{"compound": "Y2Ni3Cu4", "space_group": "Fmmm", "method": "r2SCAN", "minimum Ni–Ni interatomic distance [Å]": 2.42, "minimum Cu–Cu interatomic distance [Å]": 2.47, "minimum yttrium–copper bond distance d_min [Å]": 2.87}
{"compound": "BiSrAs", "space_group": "Cmcm", "method": "r2SCAN+rVV10", "number of 4p electrons per arsenic atom in filled states": 4.0, "occupied As 4p band center relative to the Fermi level [eV]": -2.79}